Computed values

Q: What does r²SCAN give for Ta3Ge in Cmcm?
A: The bulk elastic modulus is 208 GPa.

Task: estimate the r2SCAN+U result for CaCo5O10 in C2/c.
Answer: D_calc 4.40 g/cc and energy above the convex hull of competing phases 82 meV per atom

Q: What does HSE06 with independent particles give for BaPdF5 in C2/c?
A: The Abbe number from the HSE06 band structure is 3.7, the electronic contribution to the relative permittivity from HSE06 bands at the independent-particle level is 3.34 and the HSE06 absorption coefficient at 193 nm is 34.39 per μm.

Q: What does r²SCAN give for Li2MgMn3GeAs2 in P4/nmm?
A: The volume is 17 A^3/atom.